{"compound": "ZrSn3S8", "space_group": "R-3m", "system": "+0.75% biaxial strain in the (0001) plane", "method": "PBEsol", "calculated bandgap energy [eV]": 0.60}
{"compound": "orthorhombic NiCo4Fe3", "space_group": "Amm2, No. 38", "method": "PW91", "calculated bandgap energy [eV]": 0.00}